{"compound": "Mo1 Se1 Te3 W1", "space_group": "P3m1", "system": "(0001) plane strained biaxially by +1.2%", "method": "PBE0@PBE", "computed band gap [eV]": 1.59}
{"compound": "C4 Ge1 Si3 Ta2", "space_group": "P3m1", "method": "LAK", "density of states within about 0.2 eV of the Fermi level [states/eV per atom]": 0.408}
{"compound": "Ge1 O4 Ti1", "space_group": "P4̄2₁m", "method": "RPBE", "mean electron effective mass [electron masses]": 1.45}
{"compound": "Zr4S3Se5", "space_group": "P3m1", "method": "r2SCAN+rVV10", "remark": "doubtful: it includes the strain energy of another functional's geometry", "formation energy [eV per atom]": -1.48}
{"compound": "Mg1 S4 Se1 Zn4", "space_group": "R3m", "method": "PBEsol+D3", "formation energy [eV per atom]": -0.91}
{"compound": "VNBr", "space_group": "Cmmm", "method": "DFT (PBE)", "volume [Å³ per atom]": 15.3}
{"compound": "Mo2 Nb1 Se8 W1", "space_group": "P6̄m2", "method": "r2SCAN+rVV10", "volume [Å³ per atom]": 21.1}
{"compound": "S3 Se1 Sn1 Ti1", "space_group": "P3m1", "method": "PBEsol0", "remark": "doubtful: the step to a band edge, which was taken from another method's bands, may not hold here", "computed smallest direct gap [eV]": 1.465}